DFT results

Q: What does DFT (r2SCAN) give for oxygen vacancy near the interface of (0001)-oriented GaN with Al2SiO5 (1.1 Å into the amorphous Al2SiO5 from interface 2, the N face, (000-1), of GaN against Al2SiO5, total charge +1, reaction: H in the O vacancy → the vacancy + H on a nearby anion) (remark: one path at one site in one model; may include a change elsewhere in the stack; not checked against measurements)?
A: The forward barrier is 2.36 eV, the reverse barrier is 1.73 eV and the reaction energy (final less initial state) is 0.63 eV.

Q: What does DFT (r2SCAN) give for O vacancy in the vicinity of the a-SiO2/a-HfO2 interface (model no. 2) (1.8 Å into the amorphous HfO2 from interface 1, total charge 0, reaction: among the atoms of the O vacancy + H2, a step that breaks Hf-O, Hf-O, Hf-H, Hf-H, Hf-O and Hf-O and forms Hf-H, Hf-H, Hf-O and Hf-H) (remark: one path at one site in one model; a more direct path may be much lower; not checked against measurements)?
A: The forward barrier is 0.50 eV and the reverse barrier is 1.26 eV.

Q: What does hybrid DFT (HSE06) give for a Si dangling bond (backed by three Si, a centre of the Pb family) near the interface of SiO2 on (001)-oriented Si (structure model 3) (0.9 Å into the Si from interface 1, total charge 0, reaction: Si-H + HF → Si-F + H2) (remark: one path at one site in one model; not checked against measurements)?
A: The forward barrier is 1.63 eV.

Task: estimate the LC-ωPBE result for a silicon dangling bond back-bonded to three carbon atoms near the interface of SiO2 on the polar basal faces of 4H-SiC (model #3) (0.6 Å into the 4H-SiC from interface 1, the Si face, (0001), of 4H-SiC against SiO2, total charge 0, reaction: Si• + HF → Si-F + H) (remark: one path at one site in one model; the released atom ends up bonded, not free; not checked against measurements).
Answer: forward barrier 1.13 eV, reverse barrier 4.09 eV and reaction energy (final less initial state) -2.96 eV

Q: What does HISS give for an O vacancy near the interface of Al-doped HfO2/SiO2 on Si(001) (0.8 Å into the amorphous SiO2 from interface 2, the first interface of SiO2 with HfO2, total charge 0, reaction: Si-Si + a free H atom → Si• + H-Si, or a bridge of H) (remark: one path at one site in one model; may include a change elsewhere in the stack; not checked against measurements)?
A: The forward barrier is 0.05 eV, the reverse barrier is 0.96 eV and the reaction energy (final less initial state) is -0.91 eV.

Q: What does LC-ωPBE give for a germanium dangling bond with two Si back-bonds and one Ge back-bond near the SiO2/Si0.5Ge0.5(001) interface, Si0.5Ge0.5 relaxed (0.5 Å into the Si0.5Ge0.5 from interface 2, total charge 0, reaction: Ge• + H2O → Ge-OH + H) (remark: one path at one site in one model; the released atom ends up bonded, not free; not checked against measurements)?
A: The forward barrier is 1.32 eV, the reverse barrier is 1.16 eV and the reaction energy (final less initial state) is 0.16 eV.